DFT results

DFT (r2SCAN) predicts that MgFeIr intermetallic (P4/nmm, no. 129) has a calculated density of 9.99 g/cm3, a decomposition energy (negative if stable) of 39 meV per atom, a cohesive energy of 4.75 eV/atom and a density of states at the Fermi level of 0.36 per eV per atom.